{"compound": "BaLaAu2Zn2", "space_group": "P-3m1", "method": "HSE", "mean density of states in a window of roughly ±0.4 eV centred on E_F [states/eV per atom]": 0.636}
{"compound": "Ag2Cu", "space_group": "P-3m1", "system": "Li substituting for Ag (site 1 of 3), 1 in 24", "method": "GGA-PBEsol", "ΔE_sub [eV]": -0.60}
{"compound": "orthorhombic Fe5Ni3PdPt", "space_group": "Amm2, #38", "system": "(010) slab, 5.4 Å thick", "method": "PBEsol+DMFT", "max. long-lived d moment (PM state) [Bohr magnetons]": 2.783, "largest instantaneous d-shell moment m_inst [Bohr magnetons]": 2.928}
{"compound": "monoclinic CrF6GaIn", "space_group": "C2, #5", "system": "neutral F vacancy (site 1 of 3), 27-atom simulation cell, with respect to the elemental phases", "method": "HSE", "ΔE_f [eV]": 4.58}
{"compound": "monoclinic Br4CaTl2", "space_group": "C2/m, #12", "system": "(100) slab, 12.2 Å thick", "method": "GGA-PBEsol", "valence band maximum below the vacuum level [eV]": 6.15}
{"compound": "trigonal CdCo2F6", "space_group": "P-31m, #162", "method": "GGA-PBEsol", "calculated band gap E_g [eV]": 0.26}
{"compound": "monoclinic I4LiSc", "space_group": "C2/m, #12", "system": "ultrathin sheet, 1-layer slab", "method": "MS2", "valence band maximum below the vacuum level [eV]": 6.37}
{"compound": "Y2PbTe4", "space_group": "C2/m", "system": "(001) surface, 6.8 Å film", "method": "HSE", "electron affinity (EA) [eV]": 5.17}
{"compound": "W2SnS4Se2", "space_group": "Cm", "system": "sheet, 2 layers", "method": "rev-vdW-DF2", "remark": "doubtful", "electron affinity (EA) [eV]": 5.37}
{"compound": "orthorhombic LaLiSn2", "space_group": "Cmcm, #63", "system": "(001) slab, 11.3 Å thick", "method": "SevenNet-l3i5 (machine-learned potential)", "surface energy per unit area [J m⁻²]": 0.48}
{"compound": "cubic AlCuNiZr", "space_group": "F-43m, #216", "system": "(110) slab, 6.5 Å thick", "method": "PET-OMat-S (machine-learned potential)", "surface energy per unit area [J m⁻²]": 1.70}
{"compound": "trigonal CHf2N2Ti", "space_group": "P-3m1, #164", "system": "Sn replacing Hf, 1-in-8 replacement", "method": "GGA-PBEsol", "ΔE_sub [eV]": 6.13}
{"compound": "tetragonal NiRu8", "space_group": "I4/mmm, #139", "method": "PET-OMat-S (machine-learned potential)", "elastic modulus C44 [GPa]": 216.4, "maximum phonon frequency at Γ (simulation cell) [cm⁻¹]": 236.8, "Voigt-Reuss-Hill Poisson ratio ν_VRH": 0.256, "longitudinal wave speed c_L in a polycrystal [km/s]": 6.445, "transverse wave speed c_T in a polycrystalline solid [km/s]": 3.690, "elastic-constant Debye temperature T_D [K]": 512.2}
{"compound": "monoclinic Al2GeLa8", "space_group": "C2/m, #12", "system": "(010) slab, 7.8 Å thick", "method": "HSE", "vacuum work function [eV]": 3.12}
{"compound": "orthorhombic Mo3Se8W", "space_group": "Imm2, #44", "method": "r²SCAN+rVV10", "cell length a [Å]": 3.305, "b-axis length [Å]": 26.21, "lattice constant c [Å]": 5.724}
{"compound": "body-centered cubic niobium", "method": "r²SCAN+SOC", "mean density of states in a window of roughly ±0.4 eV centred on E_F [states/eV per atom]": 1.403}
{"compound": "monoclinic CaGa4", "space_group": "C2/m, #12", "system": "(010) slab, 9.1 Å thick", "method": "r²SCAN", "surface energy per unit area [J m⁻²]": 0.95}
{"compound": "orthorhombic AuGa", "space_group": "Pnma, #62", "system": "(100) slab, 9.1 Å thick", "method": "r²SCAN", "⟨d_NN⟩ [Å]": 2.577, "slab thickness between the outermost nuclei [Å]": 7.961, "minimum interatomic distance [Å]": 2.551}
{"compound": "tetragonal H2PdRb2", "space_group": "I4/mmm, #139", "system": "(110) slab, 9.0 Å thick", "method": "optPBE-vdW", "valence band maximum below the vacuum level [eV]": 3.40}
{"compound": "trigonal Co3Pd2", "space_group": "P3m1, #156", "method": "optB86b-vdW", "mean density of states in a window of roughly ±0.4 eV centred on E_F [states/eV per atom]": 1.027, "spin polarisation of the electronic states near the Fermi level [%]": -60.67, "highest spin moment of any atom [Bohr magnetons]": 1.888}
{"compound": "post-perovskite magnesium metagermanate", "space_group": "Cmcm, #63", "system": "Fe replacing Ge, 1-in-6 replacement", "method": "r²SCAN+rVV10", "total magnetization of the cell [Bohr magnetons]": 4, "highest spin moment of any atom [Bohr magnetons]": 3.271}
{"compound": "ScIn2S4", "space_group": "Imma", "system": "neutral Sc interstitial, 28-atom cell, from the pure elements", "method": "GGA-PBEsol", "ΔE_f [eV]": -2.67}
{"compound": "orthorhombic Al2Si2Sr3", "space_group": "Immm, #71", "system": "Sn replacing Si, 10% Sn-doped", "method": "GGA-PBEsol", "mean density of states in a window of roughly ±0.4 eV centred on E_F [states/eV per atom]": 0.365}
{"compound": "orthorhombic Hf4O", "space_group": "Fdd2, #43", "method": "SOGGA", "mean density of states in a window of roughly ±0.2 eV centred on E_F [states/eV per atom]": 0.539}